Calculations on scission of surface-bound Ru(CH2CHCHCH2)(CO)3 into surface-bound Ru(CO)3 and CH2CHCHCH2 on Ru(0001) predosed with H to 10.1 atoms/nm² (1.59 nm² cell) with optB88-vdW//rev-vdW-DF2 (remark: the same calculation in rev-vdW-DF2 missed its lab check on clean surfaces' barriers; the barrier may be too high, as the path starts above the reactants' lowest state; the search may have missed a lower arrangement of the layer; no saddle was found on the path) yield an apparent barrier along the proposed path, referenced to the gas-phase reactant of -2.50 eV and an adsorbate-induced change in the proposed pathway's maximum energy with respect to the clean surface (gas reference) of 1.22 eV.
Calculations on NH2* on bixbyite In2O3(111) fluorinated with 3.4 bridging F per nm² (coverage 0.56 per nm², intact) with ωB97M-V//r2SCAN+rVV10 (remark: not checked against measurements) yield an adsorption energy E_ads (negative = exothermic) of -1.05 eV.
Calculations on vacant O site in amorphous Ga–Sn–Zn oxide (Ga:Sn:Zn = 1:2:4) (mean over 3 sites with 1 Sn + 3 Zn around the O site) with HSE06 (remark: a learned potential made the glass; not checked against measurements; the RPA puts such levels lower in energy; some of its traps are shallow in r2SCAN, and may ionise in a larger cell) yield a (2+/0) transition level below the conduction band of 0.18 eV, a (+2/0) charge transition level below the conduction band minimum, after any downhill hop in each charge state of 0.20 eV and an E_CBM − E(+2/0) with both charge states at the same site of 0.18 eV.
Calculations on isolated scandium adatom on an unsupported 2H-MoSe2 monolayer with dielectric-dependent range-separated hybrid r2SCAN (remark: the same atoms are lower as another defect; such values missed their lab check) yield a (+/0) donor level above the valence band of 1.65 eV, a (+/0) donor level below the conduction band of 0.79 eV, a position of the +1/0 defect transition level relative to E_vac of -4.33 eV, a (0/-) acceptor level above the valence band of 2.14 eV, a (0/-) acceptor level below the conduction band of 0.30 eV and a position of the 0/-1 defect transition level relative to E_vac of -3.85 eV.